DFT results

Calculations on the neutral Pt vacancy (V_Pt) (8-fold site) in monoclinic La₂Pt₆Pd₂P (Cm, #8) (cell size N_atoms = 33) with DFT-HSE06 yield a density of states within about 0.4 eV of the Fermi energy of 0.374 states/eV per atom.
Calculations on tetragonal Au₈In (I4/mmm, #139) with DFT-r2SCAN yield a density of states within about 0.4 eV of the Fermi energy of 0.300 states/eV per atom.
With DFT-PBEsol, we obtain for the neutral Pt vacancy (V_Pt) in tetragonal W₂RuPt (I4/mmm, #139) (cell size N_atoms = 32) a density of states within about 0.4 eV of the Fermi energy of 0.587 states/eV per atom.
With N12, we obtain for triclinic Co₈Al₃Si₅ (P1, #1) a density of states within about 0.4 eV of the Fermi energy of 0.649 states/eV per atom, a near-EF spin polarization of -22.02 % and a maximum local spin moment of 0.358 Bohr magnetons.
Calculations on tetragonal Ti₂W₂N₃ (I4/mmm, #139) with HISS yield a density of states within about 0.4 eV of the Fermi energy of 0.244 states/eV per atom.
Calculations on the neutral Y vacancy (V_Y) in tetragonal YNi₄Sb₂ (P4₂/mnm, #136) (cell size N_atoms = 28) with DFT-r2SCAN yield a density of states within about 0.4 eV of the Fermi energy of 0.829 states/eV per atom.
With MS-PBEl, we obtain for a neutral Se antisite on the Pt site (Se_Pt) (site 2 of 5) in trigonal Pt₅S₂Se₃Te₅ (P3m1, #156) (cell size N_atoms = 60) a density of states within about 0.4 eV of the Fermi energy of 0.298 states/eV per atom.
Calculations on a neutral Co vacancy (next to 8 Co) in Fe3Co5 (R-3m) (32-atom cell) with DFT-PBEsol yield a density of states within about 0.4 eV of the Fermi energy of 0.871 states/eV per atom, a near-EF spin polarization of -59.00 %, a total magnetic moment per cell of 64.24 Bohr magnetons and a maximum local spin moment of 2.751 Bohr magnetons.